Computed values

HSE06 on r²SCAN geometries predicts that 4H-SiC (P63mc) with Tl on 2.78% of the C sites (1.3×10²¹ cm⁻³) (periodic array of neutral dopants, site beside 4 Si (hexagonal), at the undoped r2SCAN lattice, site symmetry 3m, no spin-orbit coupling) (remark: not checked against measurements; another form is close in energy, and other methods may prefer it) has a calculated mean energy of the second-lowest minority-spin impurity band in the gap (above the valence band edge) of 1.90 eV, a calculated bottom of the second-lowest minority-spin impurity band in the gap (above the valence band edge) of 1.57 eV, a calculated top of the second-lowest minority-spin impurity band in the gap (above the valence band edge) of 2.86 eV, a filling of the second-lowest minority-spin impurity band in the gap of 75 %, a share on Tl of the second-lowest minority-spin impurity band in the gap of 33 % and a share on Tl's neighbors of the second-lowest minority-spin impurity band in the gap of 28 %.